First-principles data

| formula | space group | case | theory | remark | result |
|---|---|---|---|---|---|
| lanthanum palladium silicide LaPdSi | I41md | - | r2SCAN+SOC | - | density of states within about 0.2 eV of the Fermi energy 0.568 states/eV per atom |
| Mg2PtPd intermetallic | I4/mmm | - | PBEsol | - | density of states within about 0.2 eV of the Fermi energy 0.225 states/eV per atom; Fermi velocity averaged over the Fermi surface 10.48 10⁵ m/s; shear modulus (VRH average) 50.47 GPa; Hill-averaged Young's modulus 132.9 GPa; C11 185.9 GPa; C12 72.03 GPa |
| Zr2CuZn intermetallic | P4/mmm | on the lattice of Zr2AuZn | AM05 | - | density of states within about 0.2 eV of the Fermi energy 1.131 states/eV per atom; Fermi velocity averaged over the Fermi surface 3.171 10⁵ m/s |
| tantalum hemicarbide | P-31m | - | LDA | - | density of states within about 0.2 eV of the Fermi energy 0.369 states/eV per atom |
| Ge1 Pt1 Si1 Zr1 | Pmn21 | - | HSE12s | - | density of states within about 0.2 eV of the Fermi energy 0.232 states/eV per atom |
| copper tin antimonide CuSn2Sb | R3m | - | r²SCAN | - | density of states within about 0.2 eV of the Fermi energy 0.461 states/eV per atom; orientationally averaged unscreened plasma frequency 7.554 eV; intraband plasma frequency ωp (E ∥ ab) 6.554 eV; intraband plasma frequency ωp (E ∥ c) 9.236 eV; (ρλ)_avg over directions 9.672 10⁻¹⁶ Ω m²; basal-plane ρλ 13.13 10⁻¹⁶ Ω m² |
| C1 N1 Sn2 Zr4 | P-3m1 | - | HSE06 | - | density of states within about 0.2 eV of the Fermi energy 0.308 states/eV per atom; shear modulus (VRH average) 86.63 GPa; Hill-averaged Young's modulus 217.1 GPa; C11 250.8 GPa; C12 91.86 GPa; C13 92.75 GPa |
| SrCuGa intermetallic | P63/mmc | - | HSE03 | - | density of states within about 0.2 eV of the Fermi energy 0.734 states/eV per atom |
| LaPt3Al2 intermetallic | P6/mmm | - | rMS-RPBEl | - | density of states within about 0.2 eV of the Fermi energy 0.327 states/eV per atom |
| FeZn5 intermetallic | R32 | - | HSE06 | not the ground state | density of states within about 0.2 eV of the Fermi energy 0.215 states/eV per atom; electron spin polarization in an energy window around EF -23.76 %; maximum atom-resolved spin moment 2.921 Bohr magnetons |
| barium magnesium cadmium germanide Ba2MgCd3Ge4 | C222 | -0.5% biaxial strain in the (001) plane | PBEsol | doubtful | density of states within about 0.2 eV of the Fermi energy 0.379 states/eV per atom |
| SrAuZnGa intermetallic | R3m | - | PBEsol | - | density of states within about 0.2 eV of the Fermi energy 0.605 states/eV per atom; Fermi velocity averaged over the Fermi surface 4.887 10⁵ m/s; shear modulus (VRH average) 23.19 GPa; Hill-averaged Young's modulus 60.95 GPa; C11 115.5 GPa; C12 57.95 GPa |
| hafnium zirconium tin telluride HfZrSnTe6 | P3m1 | - | r²SCAN | - | density of states within about 0.2 eV of the Fermi energy 0.209 states/eV per atom |
| strontium calcium cobalt germanide SrCaCo4Ge4 | Cmmm | - | OFR2 | - | density of states within about 0.2 eV of the Fermi energy 0.428 states/eV per atom |
| hafnium tantalum tungsten carbide HfTaW2C4 | Cmmm | on the lattice of HfTaNb2C4 | PBEsol | - | density of states within about 0.2 eV of the Fermi energy 0.372 states/eV per atom |
| TaNi2Al intermetallic | Fm-3m | - | AM05 | - | density of states within about 0.2 eV of the Fermi energy 0.576 states/eV per atom; Fermi velocity averaged over the Fermi surface 3.619 10⁵ m/s |